{"compound": "RbMg4YAs4", "space_group": "P2/m", "method": "r²SCAN0", "calculated energy gap [eV]": 2.33}
{"compound": "In5GaN6", "space_group": "P3m1", "system": "-3% uniaxial strain along [11-20], other dimensions held", "method": "HSE06 hybrid DFT", "calculated energy gap [eV]": 0.86}